Computed values

Task: estimate the r²SCAN-D4//ωB97X-D3(BJ) result for the gas-phase ion-pair dissociation e⁻ + RuHCl2 → RuHCl⁺ + Cl⁻ + e⁻ (remark: not checked against measurements).
Answer: thermochemical threshold Eth(0 K) 8.88 eV

Task: estimate the PBEsol on r²SCAN geometries result for an extra Zn atom in amorphous SiOₓ with x = 1.5 (mean over cells' lowest sites) (remark: not checked against measurements; the glass is a bond-switching model).
Answer: (2+/0) charge transition level above the VBM 0.25 eV

Q: What does r²SCAN on r²SCAN+rVV10 geometries give for an N atom (bonded to 3 Si, and to Zn of the surface) of intact adsorbed trisilylamine on bare, unpassivated amorphous InGaZnO4 (surface coverage 0.86 nm⁻²) (remark: one small patch, and a learned potential made the glass; at best metastable, as a reacted form is lower)?
A: The ground-state q_Bader(N) is -2.18 e, the atoms-in-molecules (AIM) charge on N with the core vacancy present and its charge counted is -1.69 e and the Bader electron gain ΔN of the adsorbate in response to core ionization (overestimates the transferred charge) is 0.27.

Task: estimate the rev-vdW-DF2 on r²SCAN+rVV10 geometries result for W single atom on freestanding graphene with a one-hexagon pore whose 6 edge atoms are singly passivated by H (remark: the same calculation in r2SCAN+rVV10 missed its lab check).
Answer: ETS − E_free atom for penetration through the sheet -0.99 eV and ΔETS for passing through the sheet (ref. adatom on pristine sheet) -0.31 eV

Q: What does rev-vdW-DF2 give for an ordered monolayer of the phosphonic acid C8H19O3P (R-PO(OH)2 → RPO3* + H2, R = octyl) on unmodified TiN (100) surface (4.48 molecules per square nanometre, with 2 in the computational cell)?
A: The no. of gauche bonds in tails is 0 per cell, the average number of bonds formed with the substrate is 2.5 per molecule and the mean molecule–substrate oxygen–titanium bond distance is 1.91 Å.

Task: estimate the r²SCAN+rVV10//rev-vdW-DF2 result for cyclo[CCHCHCHCHCH] adsorbed on Si-terminated C49-TiSi2(021) (axes a < c < b) (remark: the same calculation in rev-vdW-DF2 missed its lab check).
Answer: formation energy with CH4(g) and H2(g) as reference states 6.77 eV

Q: What does HSE give for substitutional Zn in silicon (ground-state configuration in each charge state)?
A: The algebraically smallest eigenvalue of Pij, the elastic dipole tensor, in the -1 charge state with EF at the valence-band edge (positive if the crystal expands) is -3.0 eV, the intermediate principal component of the defect elastic dipole in charge state -1, Fermi energy at the valence-band maximum, positive for a defect that expands the host is 4.2 eV and the maximum eigenvalue of the elastic dipole tensor Pij for q = -1 and EF = E_VBM (positive = expansive) is 4.2 eV.

Q: What does HSE06 on r²SCAN geometries give for an In atom (bonded to 5 O; 3.41 Å from the defect) at interstitial H (charge -1; as H on metal; nearest metals In at 1.7 Å, Zn at 2.3 Å, Ga at 3.0 Å, In at 3.4 Å and In at 3.4 Å) in amorphous In-Ga-Zn oxide (In:Ga:Zn = 2:1:1) (remark: such values missed their lab check, which had only other elements; a learned potential made the glass; usually not the lowest form at this charge; the sign means little, as η is near 1)?
A: The ¹¹⁵In quadrupolar coupling constant C_Q is -98 MHz.

Task: estimate the transition-state theory on HSE06-D3(BJ)//r²SCAN+rVV10 result for the reaction Hf(MeCp)2Me(OMe) → Hf(MeCp)2(OMe)* + Me* (opening one of the surface's Si-O bonds; Hf(MeCp)2Me(OMe) = methoxo(methyl)bis(methylcyclopentadienyl)hafnium) on amorphous SiO2 slab bearing 4.1 surface Si-CH3 groups per nm² (lateral cell area 1.45 nm², under 10 Pa of gas) (remark: r2SCAN+rVV10 missed its lab check on sticking probabilities; a lower path may exist; may include the release of crowding strain; one patch of a glass that a learned potential made; the slab may have a lower form).
Answer: kB T² d ln k/dT for the reaction from the adsorbed state at 250 °C 2.12 eV, log10 of the surface reaction rate constant relative to the adsorbed state, k in s⁻¹, T = 250 °C -9.9, log10 of the backward rate constant (s⁻¹) at 250 °C -10.6 and log10 of the reactive uptake coefficient at 250 °C -21.0

Task: estimate the ωB97X-D3(BJ) result for gaseous Ge(O)Me2⁺ (doublet, cation of: dimethyloxogermanium).
Answer: Hirshfeld charge on Ge 0.77 e, Hirshfeld charge on O -0.09 e, Hirshfeld charge on each CH3 ligand 0.16 e, Ge Hirshfeld spin population 0.02, O Hirshfeld spin population 0.92 and Hirshfeld spin density on each methyl ligand 0.03

Task: estimate the HSE result for V_O near the a-HfO2/a-In2O3 interface (4.2 Å into a-In2O3 from interface 2, 4 In neighbors, EF = E_VBM(a-In2O3), O2 molecule reference) (remark: one site in one model; not converged with the cell's size; not checked against measurements).
Answer: formation energy for a defect charge of 0 3.24 eV

Task: estimate the PBEsol on r²SCAN+rVV10 geometries result for a wurtzite AlN(0001) film sandwiched between two Ni(110) electrodes under short-circuit boundary conditions (single-domain film of 8 cation layers, abrupt interfaces, fcc-Ni coherently strained to the film) (remark: not checked against measurements).
Answer: out-of-plane electric field in the film (negative when opposite to the polarization) -3.0 MV/cm

Task: estimate the transition-state theory on optB88-vdW//r²SCAN+rVV10 (no better than guessing on published processes) result for the initial uptake of tricarbonyl(trimethylenemethane)ruthenium after the inhibitor (dimethylamino)trimethylsilane (100 Pa; a full layer wherever it stays) on TiN(111), with a full layer of F in the places of the next N versus amorphous SiO2 with 4.1 OH per nm² (precursor at 10 Pa) (remark: r2SCAN+rVV10 missed its lab check on sticking probabilities; first steps on ideal surfaces, not a film's selectivity; one patch of a glass that a learned potential made; the limits are for a further step that takes 1 s or no time; the reference surface relaxed to a lower form; the slab has a lower form; this approach missed its lab check on selectivity; uptake on F-covered TiN may be too high; uptake on SiO2 is rough).
Answer: lower limit of log10 of the uptake rate on F-covered TiN over that on SiO2 (150 °C) 13.0, lower limit of log10 of the uptake rate on F-covered TiN over that on SiO2 (250 °C) 11.0, upper limit of log10 of the uptake rate on F-covered TiN over that on SiO2 (150 °C) 17.5 and upper limit of log10 of the uptake rate on F-covered TiN over that on SiO2 (250 °C) 15.7

Task: estimate the LDA on r²SCAN+rVV10 geometries result for a free-standing (111) film of 5 cation layers cut from polar orthorhombic (Pca21) HfO2 (polar axis c, 1×2 cell, with 3 × (OH⁻ added on the positive face and H⁺ added on the negative face) per 90 Å² cell) (remark: not checked against measurements; includes the effect of the field from its faces' net charge).
Answer: slab energy in excess of the bulk crystal and free H2O at 0 K, divided by the total area of both surfaces 1.039 J/m^2, E_rel w.r.t. monoclinic P21/c bulk and H2O(g) at 0 K 339.8 meV per cation and reaction energy relative to the bare film per pair of charges added to the surfaces, with uptake of H2O (negative if favorable) -2.355 eV

Task: estimate the r²SCAN+rVV10//rev-vdW-DF2 result for the reaction SiOC(CF3)(CHC(CF3)(O))* → hfac* + Si* on Cu(111) (hfac: hexafluoroacetylacetonate) (remark: the same calculation in rev-vdW-DF2 missed its lab check; only an estimate, as no saddle converged).
Answer: energy barrier for the surface reaction from the adsorbed initial state 0.69 eV

Task: estimate the transition-state theory on r²SCAN+rVV10 result for the etch step (*N)2SiF2 + HF(g) → (*N)SiF3 + *NH (HF breaking the Si-N back bond; once the site has reacted with 1 HF; the site also has a dative bond to *NH2) on β-Si3N4(0001) (F: 6.0 nm⁻², NH: 6.0 nm⁻²) (simulation cell of 1.50 nm²) (remark: this method missed its lab check on barriers).
Answer: log10 reaction rate (s⁻¹ per free site, from gas, 1 Torr, 25 °C) -5.9, log10 reaction rate (s⁻¹ per free site, from gas, 1 Torr, 250 °C) -2.4 and log10 reaction rate (s⁻¹ per free site, from gas, 1 Torr, 600 °C) -0.5

Q: What does r²SCAN give for an O atom (bonded to 2 In and 1 Ga; 3.11 Å from the defect) at interstitial H (charge -1; as a hydroxyl; nearest metals In at 2.7 Å, In at 2.7 Å, Ga at 2.9 Å, In at 3.0 Å and In at 3.0 Å) in indium gallium oxide (amorphous, 1 In per 1 Ga) (remark: not checked against measurements; a learned potential made the glass; metals trap two of the electrons, and in HSE06 such forms are almost never as stable as charge +1; without the cell's charged background, about 0.2 eV higher per unit of positive charge; with the core hole its sign may differ)?
A: The O 1s binding energy shift without final-state effects, relative to the O average in the defect-free film is -0.13 eV and the initial-state oxygen 1s core-electron binding energy minus that of the same atom without the defect is -0.02 eV.

Q: What does RPBE give for Co-site Ge in cobalt disilicide (space group #225) (remark: not checked against measurements)?
A: The relative formation energy of Ge (most stable site = 0) under extreme Co-rich conditions, at which a native defect forms at no energy cost is 1.21 eV, the relative formation energy of Ge (most stable site = 0) under extreme Si-rich conditions, at which a native defect forms at no energy cost is 0.00 eV and the ΔEf relative to the most stable Ge site (midpoint chemical potentials) is 0.54 eV.

Task: estimate the PBE0-D3(BJ)//ωB97X-D3(BJ) result for the dissociation of GeH2(OH2) into GeH(OH2) and H in the gas phase (remark: not checked against measurements).
Answer: D_0 2.88 eV

Q: What does r²SCAN+rVV10 give for tricarbonyl(trimethylenemethane)ruthenium adsorbed on a full inhibitor layer of acetic acid (bound by AcOH + OH* → C2H3O2* + H2O; 4.1 per nm²) on amorphous MoO3 with 4.1 OH/nm² (model of the native oxide on Mo) (A = 1.46 nm² per cell) (remark: not checked against measurements; a structure isn't fully relaxed; one patch of a glass that a learned potential made; the reference layer relaxed to a lower form)?
A: The ΔE_ads for the molecularly adsorbed state (negative = stable) is -0.61 eV.

Task: estimate the RPBE-D3//r²SCAN+rVV10 result for iPrOH adsorbed on diamond(100)-(2×1), with one H on each dimer atom (intact molecule, surface coverage 0.99 nm^-2) (remark: not checked against measurements).
Answer: binding energy to the surface (negative if bound) -0.31 eV

Task: estimate the r²SCAN result for an In atom (neighbours O at 2.06, 2.09, 2.16 and 2.24 Å; H at 2.25 Å; nearest metal Zn at 3.06 Å; 2.02 Å from the defect) at an O vacancy holding one H (charge 0; as H on metal; the missing O was bonded to 2 In and 1 Ga; nearest metals In at 1.7 Å, In at 2.0 Å, Ga at 2.2 Å, Zn at 3.4 Å and Zn at 3.5 Å) in a-InGaZnO (In:Ga:Zn = 1:3:2) (remark: a learned potential made the glass; this form is never the stable one in HSE06).
Answer: s-orbital spin population in the atom's PAW sphere 0.018 electrons, p component of the local spin magnetization in the PAW sphere 0.020 electrons and d contribution to the atomic spin moment inside the PAW sphere 0.007 electrons

Task: estimate the r²SCAN on r²SCAN+rVV10 geometries result for a surface Al atom (bonded to 3 N, and to Cl of the adsorbate; 0.1 Å below the adsorbate-free surface's top heavy atom; one of 2 alike) beside intact adsorbed SiH2Cl2 on clean AlN(10-10) slab (surface coverage 1.08 nm⁻²) (remark: at best metastable, as a reacted form is lower).
Answer: ground-state q_Bader(Al) 2.37 e and atoms-in-molecules (AIM) charge on Al with the core vacancy present and its charge counted 2.57 e

Task: estimate the TASK result for the hydrogen interstitial (H_i) in the vicinity of the monolayer MoS2/a-HfO2 interface (site in a-HfO2 at 0.2 Å from interface no. 1, bound to 1 O in the +1 state and to 1 Hf in the -1 state) (remark: one site in one model; shallow levels aren't counted).
Answer: stable charge state across the band gap of monolayer MoS2 1 e

Q: What does r²SCAN give for cobalt monosilicide (space group #198) (remark: not checked against measurements)?
A: The bulk ballistic conductance per unit area along [10-1] at 300 K is 0.0659 ×10¹⁵ S/m².

Task: estimate the transition-state theory on optB88-vdW//r²SCAN+rVV10 result for the reaction O-H* + MoO2Cl2 → O-MoO2Cl* + HCl at a full inhibitor layer of hexamethyldisilazane (bound by SiMe3(NHSiMe3) + H* → SiC3H9* + SiC3H11N; 2.7 per nm²), less one molecule per cell, on amorphous Al2O3 with 7.2 OH/nm² (lateral cell area 1.11 nm², under 10 Pa of gas) (remark: not checked against measurements; one patch of a glass that a learned potential made; the slab has a lower form; with estimated vibrations).
Answer: log10 of the net rate per site in s⁻¹ at 250 °C, ignoring competing reactions 0.2, log10 of the net rate per site in s⁻¹ at 400 °C, ignoring competing reactions 0.0 and log10 of the net rate per site in s⁻¹ at 550 °C, ignoring competing reactions -0.1

Task: estimate the optB88-vdW//rev-vdW-DF2 result for NH3 adsorbed on the Ir(211) surface (remark: the same calculation in rev-vdW-DF2 missed its lab check).
Answer: ΔE_ads (negative for stable adsorption) -1.43 eV

Task: estimate the ωB97X-D3(BJ) result for gaseous OsOF (name: fluorooxoosmium).
Answer: ω_harm (mode 1 of 4, numbered by increasing wavenumber) 80 cm-1, ω_harm (mode 2 of 4, numbered by increasing wavenumber) 84 cm-1, ω_harm (mode 3 of 4, numbered by increasing wavenumber) 694 cm-1 and ω_harm (mode 4 of 4, numbered by increasing wavenumber) 1141 cm-1

Task: estimate the HSE06 + Boltzmann transport with a constant mean free path result for Heusler InPt2Sc (r2SCAN-relaxed structure) (remark: not checked against measurements; the lattice has imaginary phonons at 295 K in one or more functionals).
Answer: transverse orbital magnetoresistance Δρ/ρ at Bλ = 100 T nm (averaged over three axes) 0.91 %, transverse orbital magnetoresistance Δρ/ρ at Bλ = 1000 T nm (averaged over three axes) 28 %, three-axis-averaged longitudinal orbital magnetoresistance at Bλ = 100 T·nm 0.31 % and three-axis-averaged longitudinal orbital magnetoresistance at Bλ = 1000 T·nm 8.5 %

Q: What does LAK + defect scattering theory give for Mo-site Cu in molybdenum disilicide (space group #139) (remark: not checked against measurements; only the initial slope, as a whole at.% may add far less)?
A: The orientationally averaged specific residual resistivity (dilute limit) is 116 μΩ cm per at.%.

Task: estimate the RPBE on rescaled r²SCAN geometries result for an O interstitial defect in ruthenium (space group #194) (O absorbed from O2 gas into its preferred site, coordinated to 4 Ru) (remark: the same calculation in r2SCAN missed its lab check on heats of solution).
Answer: solution energy without ZPE correction 1.56 eV and solution energy including r2SCAN zero-point energy 1.64 eV

Q: What does scalar-relativistic MP2 give for the isolated neutral Ca–Rh diatomic system (lowest electronic state found, relative to the separated-atom limit) (remark: not checked against measurements)?
A: The two-body interaction energy at 0.7 Å separation is 529.5 eV, the two-body interaction energy at 0.8 Å separation is 304.7 eV, the two-body interaction energy at 0.9 Å separation is 178.9 eV, the two-body interaction energy at 1 Å separation is 107.8 eV, the two-body interaction energy at 1.1 Å separation is 65.56 eV and the two-body interaction energy at 1.2 Å separation is 39.26 eV.